First-principles data

r2SCAN run on zinc-blende indium(III) phosphide, pair made of a C substitutional on P and a C substitutional on P (C_P–C_P), charge +2, Cs symmetry, local vibrational mode: the highest of 5, mainly a stretch of C-C finished: E_kin(atom)/E_kin(mode) for the other of the two C atoms in the defect = 0.51, fractional contribution of one of the defect's two carbon atoms to the kinetic energy of the mode = 0.49, tilt of the oscillation direction away from ⟨110⟩ for the other C atom of the defect complex = 8 °
r2SCAN run on monoclinic zirconium oxide in P2_1/c, pair made of a Si substitutional on Zr and an Al substitutional on Zr (Si_Zr–Al_Zr), charge -1, C1 symmetry, local vibrational mode: the highest of 3 finished: fraction of the mode's kinetic energy localized on the defect's Si atom = 0.35, squared amplitude of the normalised mass-weighted eigenvector on one O atom at a distance of 1.65 Å from the defect Si = 0.29, fraction of the mode's kinetic energy on an O atom 1.66 Å from the defect's Si (larger fraction of 2 such atoms) = 0.25, mode kinetic energy fraction on O at 1.66 Å from the defect Si atom (lower value of 2 such neighbors) = 0.02
r2SCAN run on wurtzite BeO in P63mc, B on Be's site next to B on Be's site, charge -1, C1 symmetry, local vibrational mode: the only one, shared by the defect's B and B finished: proportion of the vibrational mode's kinetic energy carried by the defect B with the larger separation from its closest O = 0.47, fraction of the mode's kinetic energy on the defect B atom that is closer to its nearest O = 0.42, fraction of the mode's kinetic energy on an O atom 1.52 Å from the defect's B (larger fraction of 2 such atoms) = 0.03, mode kinetic energy fraction on O at 1.52 Å from the defect B atom (lower value of 2 such neighbors) = 0.03, displacement angle θ from the c axis (defect B with the longer nearest-O distance) = 76 °
r2SCAN run on wurtzite gallium(III) nitride, pair made of a native N interstitial and an Al substitutional on Ga (N_i–Al_Ga), charge 0, C1 symmetry, local vibrational mode: the 6th highest of 6, in a phonon gap finished: fraction of the mode's kinetic energy localized on the defect's Al atom = 0.31, fraction of the mode's kinetic energy localized on the defect's N atom = 0.18, mode kinetic energy fraction on N at 1.37 Å from the defect's N = 0.12, squared amplitude of the normalised mass-weighted eigenvector on one N atom at a distance of 1.90 Å from the defect Al = 0.04, fraction of the mode's kinetic energy on a nearby Ga atom (larger contribution of 2 such atoms) = 0.04, mode kinetic energy fraction on the smaller contributor of 2 nearby Ga atoms = 0.02
r2SCAN run on 4H-carborundum in P6_3mc, pair made of a P substitutional on Si and a P substitutional on C (P_Si–P_C), 4H polytype, charge 0, Cs symmetry, local vibrational mode: the highest of 3, mostly of atoms other than the defect's P, in a phonon gap finished: squared amplitude of the normalized mass-weighted eigenvector on a C atom 1.81 Å from the defect P = 0.31, squared amplitude of the normalized mass-weighted eigenvector on a C atom 1.82 Å from the defect P = 0.31, squared amplitude of the normalized mass-weighted eigenvector on a Si atom 2.56 Å from the defect P = 0.05, squared amplitude of the normalized mass-weighted eigenvector on a Si atom 2.55 Å from the defect P = 0.05, fraction of the mode's kinetic energy localized on the defect's P atom = 0.04
r2SCAN run on ordered Hf0.5Zr0.5O2 in Pc, pair made of a Ga substitutional on Hf and a C substitutional on O (Ga_Hf–C_O), polar orthorhombic phase, Hf and Zr in alternate (001) planes, charge +1, at a 4-fold site of O, C1 symmetry, local vibrational mode: the highest of 2 finished: fraction of the mode's kinetic energy localized on the defect's C atom = 0.69, squared amplitude of the normalised mass-weighted eigenvector on one O atom at a distance of 1.45 Å from the defect C = 0.21, squared amplitude of the normalised mass-weighted eigenvector on one O atom at a distance of 1.50 Å from the defect C = 0.07
r2SCAN run on C-type yttrium(III) oxide, pair made of a Zr substitutional on Y and an Al substitutional on Y (Zr_Y–Al_Y), charge +1, C1 symmetry, local vibrational mode: the highest of 2 found about its light atoms, mainly a stretch of O-Al (remark: the structure may be metastable in r2SCAN) finished: squared amplitude of the normalised mass-weighted eigenvector on one O atom at a distance of 1.81 Å from the defect Al = 0.47, fraction of the mode's kinetic energy localized on the defect's Al atom = 0.26, squared amplitude of the normalised mass-weighted eigenvector on one O atom at a distance of 1.82 Å from the defect Al = 0.06, angle between ⟨110⟩ and the displacement of the defect Al atom = 5 °
r2SCAN run on cubic gallium(III) arsenide, pair made of a H interstitial and a Mg substitutional on Ga (H_i–Mg_Ga), charge 0, Cs symmetry, local vibrational mode: the highest of 5, mainly a stretch of As-H (remark: the cell may be too small) finished: fraction of the mode's kinetic energy localized on the defect's H atom = 0.99, angle between ⟨111⟩ and the displacement of the defect H atom = 10 °
r2SCAN run on diamond-cubic germanium, pair made of a substitutional C impurity and a substitutional Bi impurity (C_Ge–Bi_Ge), at the measured lattice, charge +1, C3v symmetry, local vibrational mode: the 2nd highest of 2 (remark: less sure, as it changed much with one k-point) finished: fraction of the mode's kinetic energy localized on the defect's C atom = 0.95, angle between ⟨111⟩ and the displacement of the defect C atom = 0 °
r2SCAN run on cubic cadmium(II) telluride, pair made of a H interstitial and a Na substitutional on Cd (H_i–Na_Cd), charge 0, C3v symmetry, local vibrational mode: the 3rd highest of 4, 2-fold degenerate finished: fraction of the mode's kinetic energy localized on the defect's Na atom = 0.75, fraction of the mode's kinetic energy on a Te atom 3.00 Å from the defect's Na atom (largest fraction among 3 such atoms) = 0.05, 2nd highest kinetic energy distribution (KED) fraction among the 3 tellurium atoms 3.00 Å from the defect's sodium = 0.05, 3rd largest fractional contribution to the mode kinetic energy among the 3 Te neighbors 3.00 Å away from the Na of the defect = 0.05, fraction of the mode's kinetic energy on a Cd atom 3.23 Å from the defect's Na atom (largest fraction among 3 such atoms) = 0.03, 2nd highest kinetic energy distribution (KED) fraction among the 3 cadmium atoms 3.23 Å from the defect's sodium = 0.03
r2SCAN run on 2H-tungsten(IV) selenide, pair made of a vacancy on the Se sublattice and an O substitutional on Se (V_Se–O_Se), 2H polytype, at the measured lattice, charge -1, Cs but nearly C3v symmetry, local vibrational mode: the 2nd highest of 3 finished: fraction of the mode's kinetic energy localized on the defect's O atom = 0.95, squared amplitude of the normalized mass-weighted eigenvector on a W atom 2.04 Å from the defect O = 0.02, squared amplitude of the normalized mass-weighted eigenvector on a W atom 2.05 Å from the defect O = 0.02, angle of the mode eigenvector to the crystallographic c axis at the defect's oxygen atom = 86 °
r2SCAN run on α-quartz GeO2 in P3121, P on Ge's site next to Y on Ge's site, charge 0, C1 symmetry, local vibrational mode: the 9th highest of 9, in a phonon gap finished: fraction of the mode's kinetic energy localized on the defect's P atom = 0.19, squared amplitude of the normalised mass-weighted eigenvector on one O atom at a distance of 1.54 Å from the defect P = 0.15, fraction of the mode's kinetic energy on an O atom 1.56 Å from the defect's P (larger fraction of 2 such atoms) = 0.12, mode kinetic energy fraction on O at 1.56 Å from the defect P atom (lower value of 2 such neighbors) = 0.11, squared amplitude of the normalised mass-weighted eigenvector on one O atom at a distance of 1.49 Å from the defect P = 0.11, fraction of the mode's kinetic energy on a nearby Ge atom (larger contribution of 2 such atoms) = 0.08